HSE06 predicts that a Ti₂Rh(110) slab (#139) (film 4.3 angstroms in thickness) has a calculated band gap of 0.00 eV. Experiment gives bulk Ti2Rh (phase not stated) a band gap of 0 eV (a metal, no gap).
HISS gives Ba₂ZnNAs (#11) a calculated band gap of 1.60 eV.